First-principles data

| Compound | Case | Functional | Remark | N(E$_F$) in cation plane 1 [per eV per cation] | N(E$_F$) in cation plane 2 [per eV per cation] | N(E$_F$) in cation plane 3 [per eV per cation] | N(E$_F$) in cation plane 4 [per eV per cation] | N(E$_F$) in cation plane 5 [per eV per cation] | N(E$_F$) in cation plane 6 [per eV per cation] |
|---|---|---|---|---|---|---|---|---|---|
| a shorted capacitor of polar (Pca21) Hf0.5Zr0.5O2 (001) between Mo(110) electrodes | 8 cation planes thick, ordered alloy, bcc Mo strained to fit the film, abrupt single-domain model, polarization counted from cubic fluorite, with 1/2 O added for each outermost cation at its top interface, polarized away from the top interface, planes counted from the interface that the polarization points away from | r2SCAN+rVV10 | not checked against measurements | 0.058 | 0.0035 | 0.00025 | 2e-05 | 5.4e-05 | 0.00071 |